PBE predicts that a (100) slab of stishovite (silicon dioxide) (space group P4_2/mnm, tetragonal) (6.4 Å film) has a ⟨d_NN⟩ of 1.739 Å, a film thickness measured between the outermost atomic centers of 6.023 Å and a separation of the closest pair of atoms of 1.700 Å.
PBEsol gives CuLuS2(11-20) (space group P3m1, trigonal) (7.6 Å film) a ⟨d_NN⟩ of 2.317 Å, a film thickness measured between the outermost atomic centers of 6.131 Å and a separation of the closest pair of atoms of 2.209 Å.
PBE gives Ca5Ba(010) (space group C2/m, monoclinic) (12.0 Å film) a ⟨d_NN⟩ of 3.939 Å, a film thickness measured between the outermost atomic centers of 9.987 Å and a separation of the closest pair of atoms of 3.912 Å.
PBEsol predicts that InBAs2(11-20) (space group P3m1, trigonal) (5.6 Å film) has a ⟨d_NN⟩ of 2.194 Å, a film thickness measured between the outermost atomic centers of 4.474 Å and a separation of the closest pair of atoms of 2.019 Å.
PBEsol gives NiFeP4(110) (space group P2/m, monoclinic) (10.0 Å film) (remark: doubtful) a ⟨d_NN⟩ of 2.166 Å, a film thickness measured between the outermost atomic centers of 8.058 Å and a separation of the closest pair of atoms of 2.090 Å.
PBEsol gives Sn4CuAu3(100) (space group C2/m, monoclinic) (16.1 Å film) a ⟨d_NN⟩ of 2.666 Å, a film thickness measured between the outermost atomic centers of 15.62 Å and a separation of the closest pair of atoms of 2.532 Å.
PBEsol predicts that PbSiGe2(11-20) (space group R3m, rhombohedral) (8.3 Å film) has a ⟨d_NN⟩ of 2.489 Å, a film thickness measured between the outermost atomic centers of 7.570 Å and a separation of the closest pair of atoms of 2.406 Å.
PBE gives the (110) surface of CsCl-type LiAg (space group Pm-3m) (9.0 Å film) a ⟨d_NN⟩ of 2.723 Å, a film thickness measured between the outermost atomic centers of 7.119 Å and a separation of the closest pair of atoms of 2.680 Å.